Computed values

Q: What does an index that was given by hand give for AlTa4Se8 (space group F-43m) (gap: HSE06) (remark: with an index that was given by hand)?
A: The reticle-induced offset in best focus between two pitches is 14.4 nm, the absorber thickness for OD = 3 at λ = 193 nm is 38 nm, the contrast of the reticle's dense line/space pattern is 90.8 %, the index of refraction of the film at 193 nm is 0.88 and the k (film, λ = 193 nm) is 2.90.

Q: What does Meep, on PBEsol give for Hf2TiPt3Zn3 (space group Cmcm) (gap: HSE06)?
A: The reticle-induced offset in best focus between two pitches is 7.6 nm and the contrast of the reticle's dense line/space pattern is 93.9 %.

Task: estimate the an index that was given by hand result for Heusler Co2GaTa (gap: HSE06) (remark: with an index that was given by hand).
Answer: reticle-induced offset in best focus between two pitches 5.7 nm, absorber thickness for OD = 3 at λ = 193 nm 45 nm, contrast of the reticle's dense line/space pattern 94.3 %, index of refraction of the film at 193 nm 2.00 and k (film, λ = 193 nm) 2.34

Task: estimate the an index that was given by hand result for La8BiS7 (space group Fm-3m) (gap: HSE06) (remark: with an index that was given by hand).
Answer: reticle-induced offset in best focus between two pitches 6.6 nm, absorber thickness for OD = 3 at λ = 193 nm 57 nm, contrast of the reticle's dense line/space pattern 95.3 %, index of refraction of the film at 193 nm 1.70 and k (film, λ = 193 nm) 1.90

Q: What does Meep, on r²SCAN with the gap of HSE06 give for tantalum oxynitride (space group No. 61) (gap: HSE06)?
A: The reticle-induced offset in best focus between two pitches is 5.6 nm and the contrast of the reticle's dense line/space pattern is 97.1 %.